Computed values

Task: estimate the r2SCAN+rVV10 result for a (101)-oriented surface of Hg5Cd12GeSe6S12 in No. 8.
Answer: surface energy σ 0.41 J/m^2

Task: estimate the r2SCAN+rVV10 result for CsCuAl3Si in P4/nmm.
Answer: mean atomic volume 21.5 Å^3/atom

Q: What does r²SCAN give for Pa3Zr2N5 (protactinium zirconium nitride) in No. 166?
A: The density is 11.38 g/cm^3, the energy relative to competing phases is 32 meV per atom, the atomisation energy per atom is 7.26 eV atom⁻¹ and the total DOS at the Fermi energy is 0.50 per eV per atom.

Q: What does HSE give for ScCrO4 (scandium chromium oxide) in No. 141?
A: The calculated minimum direct band gap is 1.25 eV, the density is 3.85 g/cm^3 and the energy relative to competing phases is 101 meV per atom.

Task: estimate the r²SCAN result for the (001) surface of ScCo2Si2 in I4/mmm (no spin).
Answer: work function 3.26 eV

Q: What does r2SCAN+rVV10 give for YTe3 (yttrium telluride) in No. 63?
A: The formation energy from the elements is -1.08 eV atom⁻¹.

Q: What does r²SCAN give for a (10-12)-oriented surface of Sc5Ge3 (scandium germanide) in No. 193?
A: The surface energy σ is 1.36 J/m^2.

Task: estimate the r²SCAN result for Ba2Ag5Ga3 intermetallic in No. 115.
Answer: net magnetization 0.00 μB/atom